amorphous HfO2 film surface with an areal OH density of 6.7/nm², tetrakis(ethylmethylamido)hafnium adsorbed on a full inhibitor layer of butylphosphonic acid (bound by BuPO3H2 + OH* → PC4H10O3* + H2O; 3.3 per nm²), less one molecule per cell,, 1.19 nm² cell, gas at 10 Pa by transition-state theory on rev-vdW-DF2//r²SCAN+rVV10 (remark: not checked against measurements; one patch of a glass that a learned potential made; with estimated vibrations) => base-10 logarithm of the equilibrium fractional coverage of the intact adsorbate at 250 °C, without reactions -5.3
amorphous Al2O3 with 7.2 OH per nm², 1-octanethiol adsorbed, 2.22 nm² cell, gas at 10 Pa by transition-state theory on optB88-vdW//r²SCAN+rVV10 (remark: not checked against measurements; one patch of a glass that a learned potential made; the slab has a lower form) => base-10 logarithm of the equilibrium fractional coverage of the intact adsorbate at 250 °C, without reactions -1.9
model Ru native oxide: disordered RuO2 overlayer on Ru(0001), 3.8 OH per nm², HfCl4 adsorbed on a full inhibitor layer of acetylacetone (enol) (bound by Hacac + OH* → C5H7O2* + H2O; 2.5 per nm²), 1.57 nm² cell, gas at 10 Pa by transition-state theory on rev-vdW-DF2//r²SCAN+rVV10 (remark: not checked against measurements; its electronic state is in doubt; one patch of a glass that a learned potential made; with estimated vibrations) => base-10 logarithm of the equilibrium fractional coverage of the intact adsorbate at 250 °C, without reactions -1.6
amorphous SiO2 film surface with an areal OH density of 4.1/nm², H2 adsorbed on a full inhibitor layer of HCOOH (bound by HCOOH + OH* → CHO2* + H2O; 4.1 per nm²), 1.45 nm² cell, gas at 10 Pa by transition-state theory on rev-vdW-DF2//r²SCAN+rVV10 (remark: r2SCAN+rVV10 missed its lab check on layers' densities and losses; one patch of a glass that a learned potential made; the slab has a lower form) => base-10 logarithm of the equilibrium fractional coverage of the intact adsorbate at 250 °C, without reactions -7.6
bare Ru(0001) slab, bis(ethylcyclopentadienyl)ruthenium adsorbed on a full inhibitor layer of chlorotrimethylsilane (bound by SiMe3Cl → SiC3H8Cl* + ½ H2; 1.9 per nm²), less one molecule per cell,, 1.57 nm² cell, gas at 10 Pa by transition-state theory on r²SCAN+rVV10 (remark: not checked against measurements; the inhibitors move aside, over an unknown barrier; the reference layer relaxed to a lower form; with estimated vibrations) => base-10 logarithm of the equilibrium fractional coverage of the intact adsorbate at 250 °C, without reactions 0.0
bare Cu(111) slab, methoxo(methyl)bis(methylcyclopentadienyl)hafnium adsorbed, 1.48 nm² cell, gas at 10 Pa by transition-state theory on optB88-vdW//r²SCAN+rVV10 (remark: not checked against measurements) => base-10 logarithm of the equilibrium fractional coverage of the intact adsorbate at 250 °C, without reactions -4.2
bare W(110) slab, MoCl5 adsorbed on a full inhibitor layer of ethanethiol (bound by EtSH → C2H5S* + ½ H2; 6.1 per nm²), less one molecule per cell,, 1.48 nm² cell, gas at 10 Pa by transition-state theory on rev-vdW-DF2//r²SCAN+rVV10 (remark: not checked against measurements; the inhibitors move aside, over an unknown barrier; with estimated vibrations) => base-10 logarithm of the equilibrium fractional coverage of the intact adsorbate at 400 °C, without reactions 0.0
amorphous Si3N4 with surface densities of 4.3 NH2 and 4.3 NH per nm², tetrakis(dimethylamido)titanium adsorbed on a full inhibitor layer of acetic acid (bound by AcOH + NH2* → C2H3O2* + NH3; 4.3 per nm²), 1.16 nm² cell, gas at 10 Pa by transition-state theory on rev-vdW-DF2//r²SCAN+rVV10 (remark: not checked against measurements; one patch of a glass that a learned potential made; the slab has a lower form; with estimated vibrations) => base-10 logarithm of the equilibrium fractional coverage of the intact adsorbate at 250 °C, without reactions -8.7
TiN(100) (clean surface), bis(ethylcyclopentadienyl)ruthenium adsorbed on a full inhibitor layer of pyridine (bound by pyridine → C5H4N* + ½ H2; 4.5 per nm²), 1.78 nm² cell, gas at 10 Pa by transition-state theory on optB88-vdW//r²SCAN+rVV10 (remark: not checked against measurements; with estimated vibrations) => base-10 logarithm of the equilibrium fractional coverage of the intact adsorbate at 250 °C, without reactions -7.0
amorphous TiO2 film surface with an areal OH density of 4.1/nm², tetrakis(dimethylamido)hafnium adsorbed on a full inhibitor layer of bis(dimethylamino)dimethylsilane (bound by SiMe2(NMe2)2 + H* → SiC4H12N* + C2H7N; 2.0 per nm²), less one molecule per cell,, 1.46 nm² cell, gas at 10 Pa by transition-state theory on optB88-vdW//r²SCAN+rVV10 (remark: not checked against measurements; one patch of a glass that a learned potential made; with estimated vibrations) => base-10 logarithm of the equilibrium fractional coverage of the intact adsorbate at 250 °C, without reactions -0.1
Si(100)-(2×1), with one H on each dimer atom, carrying the product of Mo(CO)6 → Mo(CO)5* + CO, H2 adsorbed, 1.18 nm² cell, gas at 10 Pa by transition-state theory on r²SCAN+rVV10 (remark: not checked against measurements) => base-10 logarithm of the equilibrium fractional coverage of the intact adsorbate at 250 °C, without reactions -7.1
bare Pt(111) slab, HfCl4 adsorbed on a full inhibitor layer of 3-hexyne (bound by hexyne → C6H9* + ½ H2; 3.0 per nm²), less one molecule per cell,, 1.67 nm² cell, gas at 10 Pa by transition-state theory on optB88-vdW//r²SCAN+rVV10 (remark: not checked against measurements; with estimated vibrations) => base-10 logarithm of the equilibrium fractional coverage of the intact adsorbate at 250 °C, without reactions -2.0
clean C54-TiSi2(001), MoCl5 adsorbed on a full inhibitor layer of acetic acid (bound by AcOH → C2H3O2* + H*; 3.2 per nm²), less one molecule per cell,, 1.57 nm² cell, gas at 10 Pa by transition-state theory on optB88-vdW//r²SCAN+rVV10 (remark: not checked against measurements; the slab has a lower form; with estimated vibrations) => base-10 logarithm of the equilibrium fractional coverage of the intact adsorbate at 400 °C, without reactions 0.0
bare Rh(111) slab, HfCl4 adsorbed, 0.99 nm² cell, gas at 10 Pa by transition-state theory on optB88-vdW//r²SCAN+rVV10 (remark: not checked against measurements; its electronic state is in doubt; r2SCAN+rVV10's magnetism here may be an artefact) => base-10 logarithm of the equilibrium fractional coverage of the intact adsorbate at 250 °C, without reactions 0.0
bare Mo(110) slab, bis(ethylcyclopentadienyl)ruthenium adsorbed on a full inhibitor layer of pyridine (bound by pyridine → C5H4N* + ½ H2; 4.6 per nm²), 1.54 nm² cell, gas at 10 Pa by transition-state theory on rev-vdW-DF2//r²SCAN+rVV10 (remark: not checked against measurements; with estimated vibrations) => base-10 logarithm of the equilibrium fractional coverage of the intact adsorbate at 250 °C, without reactions -8.8
Cu2O(100) with 5.6 bridging OH per nm² (a model of copper's native oxide), carrying the product of RuCp2 → C10H9Ru* + H* (by C-H scission, and then H2O leaves to the gas, taking the surface's OH with it), H2 adsorbed, 1.43 nm² cell, gas at 10 Pa by transition-state theory on rev-vdW-DF2//r²SCAN+rVV10 (remark: not checked against measurements; the precursor's own reaction is doubtful) => base-10 logarithm of the equilibrium fractional coverage of the intact adsorbate at 250 °C, without reactions -7.4